[DFT (PBEsol)] KSnBr3 (Cmcm), (100)-oriented surface, 4.3 Å thick film: EA = 2.7 eV